[Stillinger-Weber (force field)] tetragonal Zn₅Se₄Te in #119, (100) plane strained biaxially by -1%: volume = 24 Å³/atom
[r²SCAN] B2 RuAl in Pm-3m, -1.5% biaxial strain in the (110) plane: lowest optical phonon at the zone centre (negative if imaginary) = 318.2 cm⁻¹
[PBEsol+DMFT] tetragonal NbAuAl₂ in #123, (100) plane strained biaxially by -2%: largest lasting moment of a d shell in the paramagnet = 0.112 μB, largest instantaneous moment of a d shell = 1.729 μB, mass enhancement of the quasiparticles = 1.099
[HSE06] rhombohedral SrCaPt₃Cu in #160: calculated band gap = 0.0 eV
[HSE06] orthorhombic Zn₄Se₃Te in #25, +5.4% [100]/[001] shear strain: calculated smallest direct gap = 2.143 eV
[N12] BiSb3Nb4O16 in P1 (remark: doubtful: the cell isn't fully relaxed): formation energy = -2.1 eV/atom
[PBEsol] tetragonal Ti₄HfRu in #123: bulk modulus = 137 GPa
[optB86b-vdW] Fe4Pt4AlGa in P2/m: magnetic moment = 1.1 μB/atom
[PBEsol] cubic MgZn₇Si₄ in #215: formation energy = 0.1 eV/atom
[rVV10] monoclinic IBr in #14, P = 3 GPa (remark: without LO-TO splitting): highest zone-center phonon = 203 cm-1
[PBEsol] trigonal BaIrSiO₆ in #149, +1% [11-20] uniaxial strain (remark: doubtful): lowest optical phonon at the zone centre (negative if imaginary) = 83.03 cm⁻¹
[HISS] CuAl2 in P21/m: density of states within about 0.2 eV of the Fermi level = 0.226 states/eV per atom
[PET-OMAD-S (machine-learned potential)] tetragonal Hg₂CdZnTe₄ in #82: volume = 33 Å³/atom
[PBEsol] rhombohedral Ca₄As₂HBr in #166: lowest optical phonon at the zone centre (negative if imaginary) = 57.06 cm⁻¹, mean electronic relative permittivity = 6.874, long-wavelength refractive index (mean over directions) = 2.622
[PBEsol] rhombohedral Si₃Ge₇ in #160 (remark: without LO-TO splitting): highest zone-center phonon = 467 cm-1
[r2SCAN+SOC] Lu2Se3 in P21/m: volume = 25 Å³/atom
[rVV10] orthorhombic InGaS₃ in #36, +1.5% biaxial strain in (010), no Poisson relaxation (remark: without LO-TO splitting): highest zone-center phonon = 348 cm-1
[MS-B86bl] tetragonal Ni₇Al in #139 (remark: doubtful: it includes the strain energy of another functional's geometry): formation energy = -0.2 eV/atom
[rev-vdW-DF2] tetragonal B₂NP in #115, (001) plane strained biaxially by +0.8%: calculated smallest direct gap = 0.511 eV
[LDA] triclinic Sr₂In₂Si₂PN₅ in #1: electron effective mass = 0.30 m_e
[PBEsol] tetragonal BaRhIrSi₂ in #119: Poisson's ratio (Hill average) = 0.203, longitudinal speed of sound in a polycrystal = 4.389 km/s, transverse speed of sound in a polycrystal = 2.679 km/s, elastic Debye temperature = 326.4 K
[HSE12s] beta-PbO2 in P42/mnm, +2.4% biaxial strain in the (100) plane: calculated band gap = 0.3 eV [experiment: unstrained PbO2 (β, P42/mnm): optical gap = 1.7 eV]
[r²SCAN] tetragonal Au₂Ag₂Al in #139: resistivity from phonons at 300 K (in the basal plane) = 5.958 μΩ cm, resistivity from phonons at 300 K (along c) = 7.239 μΩ cm, electron-phonon coupling constant λ = 0.327, electrons' mean free path at 300 K = 17.57 nm
[PBEsol] orthorhombic IrCoCu₂Al₄ in #35: density of states within about 0.2 eV of the Fermi level = 0.095 states/eV per atom, shear modulus (Hill average) = 95.73 GPa, Young's modulus (Hill average) = 242.7 GPa, Poisson's ratio (Hill average) = 0.268, longitudinal speed of sound in a polycrystal = 6.168 km/s, transverse speed of sound in a polycrystal = 3.474 km/s